Calculated properties

Sb2Te3, recoiling Sb atom, tetradymite-type host, struck atom bonded to 6 Te, 140-atom supercell, 0 K, lattice from r2SCAN+rVV10, kick about 3° from [11-20], 43° from a neighbour bond, straight-line path 0.2 Å from the Sb atom 4.3 Å ahead, one MD trajectory after a 7.57 eV recoil by r²SCAN molecular dynamics => PE at 79.7 fs, referenced to the perfect lattice 3.30 eV, PE at 115.28 fs, referenced to the perfect lattice 4.85 eV, PE at 175.28 fs, referenced to the perfect lattice 4.76 eV, PE at 257.78 fs, referenced to the perfect lattice 5.75 eV, PE at 385.28 fs, referenced to the perfect lattice 4.53 eV, PE at 572.78 fs, referenced to the perfect lattice 4.33 eV
beta-Ga2O3 (C2/m), Zr_Ga-Al_Ga associate, net charge +1, at the Ga lattice position having 6 O atoms 1.94 to 2.07 Å away by r²SCAN => Bader charge of one O atom 1.2 Å from the defect center -1.39 e, Bader charge of one O atom 1.4 Å from the defect center -1.40 e, Bader charge of one O atom 2.4 Å from the defect center -1.39 e, Bader charge of one O atom 2.5 Å from the defect center -1.39 e, average net Bader charge of 2 oxygen atoms at a distance of 2.6 Å from the defect centre -1.33 e, Bader charge of one Ga atom 2.8 Å from the defect center 2.00 e
interstitial O near the interface of amorphous ZrO2 on amorphous Al2O3, 2.7 Å into the amorphous Al2O3 from interface 1, bonded to 1 Al + 1 O at charge +2, bonded to 2 Al + 1 Zr at charge -2, Fermi level at the VBM of amorphous ZrO2, against O2 molecules by HSE06 (remark: one site in one model; its depth differs with its charge; not checked against measurements) => defect formation energy in charge state -2 4.58 eV
cristobalite-like GeSe2 (I-42d), interstitial Ni by HSE06 (remark: a lower state may be missing; less sure for a partly filled d or f shell; the host's gap may be too narrow; this method missed its lab check) => (+/-) level relative to the valence band maximum 1.97 eV, (+/-) level's depth below the conduction band minimum 0.47 eV